CsCl-type MnRh, neutral V_Mn center, Mn-rich case, periodic cell with 32 atoms; r2SCAN (remark: doubtful: it includes the strain energy of another functional's geometry); formation energy: 2.66 eV
GeScTe4 (Cmc21, No. 36), two-dimensional (2D) nanosheet, number of layers: 2; r²SCAN+rVV10; work function: 5.12 eV